compound, symmetry, functional, result
monoclinic OS2Sr3, C2/c, r2SCAN, average net Bader charge per Sr atom 1.52 e; average net Bader charge per O atom -1.54 e; average net Bader charge per S atom -1.51 e
monoclinic AgCaSr, C2/m, r2SCAN, mean atomic volume 34.1 Å^3/atom
orthorhombic Na2O3Pt, Fddd, r2SCAN, splitting of the top two valence bands 0.05 eV
rhombohedral GeSe3Te4Y8, R-3m, r²SCAN+rVV10, shear modulus 42.3 GPa; Young's modulus (Y) 106 GPa; transverse contraction ratio 0.26; density ρ 5.99 g cm⁻³; inverse volume compressibility 72.6 GPa; elastic anisotropy index Aᵁ 1.4